Simulation summary

SrTa3O4 (C2/m)
functional: r2SCAN
magnetization M: 0.00 Bohr magnetons per atom